Crystal  Space group  Method  Atomic volume [Å³ per atom]
KLiO  #216  MACE-MPA-0+D3(BJ) (machine-learned potential)  16.3
Ti<sub>4</sub>InMgC<sub>2</sub>  #187  PET-MAD-S 1.6 (machine-learned potential)  15.1
Ni<sub>2</sub>Cu<sub>3</sub>  #164  GGA-PBEsol  12.3
Ga<sub>2</sub>AlAs<sub>2</sub>P  #8  PET-OMAD-S+D3(BJ) (machine-learned potential)  21.2